Simulation summary

In$_{4}$TeSe$_{2}$S, ultrathin sheet | PET-MAD-S 1.6 (machine-learned potential) | ΔE$_{mix}$ vs. isostructural 2D In$_{4}$Se$_{3}$S and 2D In$_{4}$Te$_{3}$S: 1.334 meV atom⁻¹
In$_{8}$Te$_{3}$Se$_{3}$S$_{2}$, ultrathin sheet | PBEsol | ΔE$_{mix}$ vs. isostructural 2D In$_{4}$Se$_{3}$S and 2D In$_{4}$Te$_{3}$S: 0.328 meV atom⁻¹